Q: What does r2SCAN meta-GGA give for a P substitutional on Se (next to 2 Sc and 1 Ti) in TiIn3Sc3Se8 in R-3m, rhombohedral (doped with 3.12% phosphorus)?
A: The a is 7.696 Å, the unit-cell parameter c is 22.57 Å, the average distance from the dopant site to its 3 nearest neighbors is 2.590 Å and the change in cell volume per atom is -0.740 %.

Q: What does r2SCAN meta-GGA give for a Pb substitutional on In in InAgFr2Cl6 in Fm-3m, cubic (substituted fraction x = 1/4)?
A: The a is 10.64 Å, the average distance from the dopant site to its 6 nearest neighbors is 2.773 Å and the change in cell volume per atom is 1.779 %.

Task: estimate the r²SCAN+D3(BJ) result for Bi3Sb9Se11ClTe6 in Cm, monoclinic.
Answer: a 7.200 Å, cell length b 12.62 Å and unit-cell parameter c 19.71 Å

Q: What does r2SCAN meta-GGA give for dizirconium carbide in P-3m1, trigonal?
A: The a is 3.331 Å and the unit-cell parameter c is 5.453 Å.

Q: What does HSE06 hybrid DFT give for MnHfO4 in P2/c, monoclinic (remark: not the ground state)?
A: The a is 4.724 Å, the cell length b is 5.241 Å, the unit-cell parameter c is 4.999 Å, the volumetric mass density is 8.049 g/cc, the mean NN distance is 1.894 Å and the conventional-cell β is 97.42 degrees.

Task: estimate the r2SCAN meta-GGA result for AlTa2Zr3C2 in P3m1, trigonal.
Answer: a 3.194 Å and unit-cell parameter c 15.03 Å

Task: estimate the r2SCAN meta-GGA result for Sn2In4Au3 in P3m1, trigonal.
Answer: a 4.722 Å and unit-cell parameter c 11.30 Å

Q: What does r2SCAN meta-GGA give for a Fe substitutional on vanadium (site 1 of 3) in V3Ta2TiC3 in P3m1, trigonal (substituted fraction x = 1/12)?
A: The a is 2.992 Å, the unit-cell parameter c is 14.07 Å, the average distance from the dopant site to its 3 nearest neighbors is 1.959 Å and the change in cell volume per atom is -0.588 %.

Task: estimate the r2SCAN meta-GGA result for Al2GaPdRh2Hf3 in Amm2, orthorhombic.
Answer: a 3.332 Å, cell length b 12.49 Å, unit-cell parameter c 7.291 Å, volumetric mass density 10.63 g/cc, mean NN distance 2.648 Å and shortest interatomic distance 2.541 Å

Q: What does r2SCAN meta-GGA give for a Sn substitutional on Hf in hafnium diboride in P-3m1, trigonal (substituted fraction x = 1/18)?
A: The a is 3.129 Å, the unit-cell parameter c is 3.517 Å, the average distance from the dopant site to its 12 nearest neighbors is 2.572 Å and the change in cell volume per atom is 0.637 %.

Task: estimate the r²SCAN+D3(BJ) result for an Y substitutional on Ta (14-fold site) in Ta2Se in P4/nmm, tetragonal (substituted fraction x = 1/16).
Answer: a 3.379 Å, unit-cell parameter c 9.988 Å, average distance from the dopant site to its 14 nearest neighbors 3.080 Å and change in cell volume per atom 1.723 %

Task: estimate the r2SCAN meta-GGA result for a Mo substitutional on Cr (next to 8 Au and 4 Cr) in Au5Cr3 in Cmmm, orthorhombic (substituted fraction x = 1/12) (remark: not the ground state; doubtful).
Answer: a 7.786 Å, cell length b 8.350 Å, unit-cell parameter c 4.184 Å, average distance from the dopant site to its 12 nearest neighbors 2.862 Å and change in cell volume per atom -0.378 %

Q: What does r2SCAN meta-GGA give for RhSc4Mg3 in P4/mmm, tetragonal?
A: The a is 3.344 Å and the unit-cell parameter c is 15.43 Å.

Task: estimate the r2SCAN meta-GGA result for CaLaRh2 in P4/mmm.
Answer: a 4.803 Å and unit-cell parameter c 3.649 Å

Task: estimate the r2SCAN meta-GGA result for GaRh3Y2Ge4 in P-4m2, tetragonal.
Answer: a 4.154 Å and unit-cell parameter c 10.33 Å

Task: estimate the r2SCAN meta-GGA result for Zn2Ba2O2SeTe in P3m1, trigonal.
Answer: a 4.249 Å and unit-cell parameter c 12.51 Å

Q: What does r2SCAN meta-GGA give for a Ge substitutional on vanadium in VNbO5 in Pnma, orthorhombic (substituted fraction x = 1/4)?
A: The a is 11.90 Å, the cell length b is 5.555 Å, the unit-cell parameter c is 6.976 Å, the average distance from the dopant site to its 4 nearest neighbors is 1.731 Å and the change in cell volume per atom is -0.103 %.

Q: What does r2SCAN meta-GGA give for an Ir substitutional on Cu in chalcopyrite copper aluminum diselenide (substituted fraction x = 1/10)?
A: The a is 5.616 Å, the unit-cell parameter c is 11.00 Å, the average distance from the dopant site to its 4 nearest neighbors is 2.488 Å and the change in cell volume per atom is 0.354 %.

Task: estimate the r2SCAN meta-GGA result for AgAuZr2 in P4/mmm, tetragonal.
Answer: a 3.084 Å and unit-cell parameter c 8.267 Å

Task: estimate the DFT (PBEsol) result for Ni5Mn2Si in Pbam, orthorhombic.
Answer: a 4.951 Å, cell length b 9.817 Å and unit-cell parameter c 3.625 Å

Task: estimate the HSE06+D3 result for a S substitutional on O (site 2 of 3) in bromine nitrate in P212121, orthorhombic (doped with 8.33% sulfur) (remark: doubtful: two programs disagree under rVV10).
Answer: a 4.697 Å, cell length b 6.580 Å and average nearest-neighbor distance at the doped site 1.737 Å

Task: estimate the r2SCAN meta-GGA result for a Ge substitutional on P (6-fold site) in AuKRbP in Amm2, orthorhombic (substituted fraction x = 1/8).
Answer: a 6.387 Å, cell length b 10.06 Å, unit-cell parameter c 7.518 Å, average distance from the dopant site to its 2 nearest neighbors 2.485 Å and change in cell volume per atom 1.395 %

Task: estimate the HSE06 hybrid DFT result for VMnP2O8F2 in P-1, triclinic.
Answer: a 5.051 Å, cell length b 5.106 Å and unit-cell parameter c 7.284 Å

Task: estimate the r2SCAN meta-GGA result for a Cu substitutional on Mg in GaMg2PN4 in Pmn21, orthorhombic (doped with 12.5% copper).
Answer: a 6.097 Å, cell length b 5.633 Å, unit-cell parameter c 5.088 Å, average distance from the dopant site to its 4 nearest neighbors 2.044 Å and change in cell volume per atom -0.520 %

Q: What does r2SCAN meta-GGA give for Si3C in P-6m2, hexagonal?
A: The a is 3.426 Å and the unit-cell parameter c is 11.96 Å.

Task: estimate the r2SCAN meta-GGA result for an isolated sheet of silver tetrachloroaurate.
Answer: a 4.137 Å, cell length b 13.12 Å and thickness between the outermost atoms 2.956 Å

Task: estimate the DFT (PBEsol) result for Pd2PtFe3 in Cmmm, orthorhombic.
Answer: a 3.785 Å, cell length b 11.34 Å and unit-cell parameter c 3.709 Å

Q: What does r2SCAN meta-GGA give for Ta3SrO6 in R3m, rhombohedral?
A: The a is 12.13 Å and the unit-cell parameter c is 2.826 Å.

Q: What does rev-vdW-DF2 give for Sb substituting for V in MoVSe3Te in P3m1 (1 in 4)?
A: The a is 3.459 Å, the unit-cell parameter c is 12.91 Å, the average distance from the dopant site to its 6 nearest neighbors is 2.725 Å and the change in cell volume per atom is 4.426 %.

Q: What does r2SCAN meta-GGA give for Zr8Si in I4/mmm?
A: The a is 9.586 Å, the unit-cell parameter c is 4.258 Å, the volumetric mass density is 6.433 g/cc, the mean NN distance is 3.045 Å and the shortest interatomic distance is 3.017 Å.

Task: estimate the r2SCAN meta-GGA result for Au substituting for Ag in RhAgF6 in R-3 (1 in 4).
Answer: a 5.037 Å, unit-cell parameter c 14.49 Å, average distance from the dopant site to its 6 nearest neighbors 2.176 Å and change in cell volume per atom -0.373 %

Task: estimate the r2SCAN meta-GGA result for a P substitutional on N (next to 3 Hf and 3 Zr) in ZrHf3C3N in Cm, monoclinic (substituted fraction x = 1/6).
Answer: a 5.714 Å, cell length b 3.299 Å, unit-cell parameter c 21.62 Å, average distance from the dopant site to its 6 nearest neighbors 2.492 Å and change in cell volume per atom 2.051 %